DFT results

gas-phase reaction ScCl2(hmds) → ScCl2 + hmds, hmds: bis(trimethylsilyl)amido; PBE0-D3(BJ); Sc-L bond length in the reactant (L = leaving ligand, bound through N) 1.978 Å; total Wiberg-Mayer bond order to the leaving ligand 0.84; relaxed force constant of the breaking bond 228 N/m; net Bader charge on the leaving group in the reactant -0.55 e; vertical electronic dissociation energy (unrelaxed fragments) 529 kJ mol⁻¹
the gas-phase reaction ScCp2(NHMe) → ScCp2 + NHMe; PBE0-D3(BJ); Sc-L bond length in the reactant (L = leaving ligand, bound through N) 2.005 Å; total Wiberg-Mayer bond order to the leaving ligand 0.97; relaxed force constant of the breaking bond 249 N/m; net Bader charge on the leaving group in the reactant -0.61 e; vertical electronic dissociation energy (unrelaxed fragments) 378 kJ mol⁻¹
gas-phase reaction Sc(NCO)3 → Sc(NCO)2 + NCO; PBE0-D3(BJ); Sc-L bond length in the reactant (L = leaving ligand, bound through N) 1.977 Å; total Wiberg-Mayer bond order to the leaving ligand 0.76; relaxed force constant of the breaking bond 277 N/m; net Bader charge on the leaving group in the reactant -0.71 e; vertical electronic dissociation energy (unrelaxed fragments) 514 kJ mol⁻¹
gas-phase reaction ScCl3(NH3) → ScCl3 + NH3; PBE0-D3(BJ); Sc-L bond length in the reactant (L = leaving ligand, bound through N) 2.253 Å; total Wiberg-Mayer bond order to the leaving ligand 0.41; relaxed force constant of the breaking bond 110 N/m; net Bader charge on the leaving group in the reactant 0.10 e; vertical electronic dissociation energy (unrelaxed fragments) 165 kJ mol⁻¹